First-principles data

aqueous [Si(C2H3O2)2(OH)4]²⁻ ion, octahedral, singlet, ligand bound by 2 carboxyl O; ligand, in any protonation state: acetate / B3LYP-D4/C-PCM with no outer waters / shortest Si–O(carboxyl) bond length 1.996 angstrom / maximum Si–O(carboxyl) bond distance 2.008 angstrom / min. bond length (Si-OH) 1.721 angstrom / d_max(Si–OH) 1.749 angstrom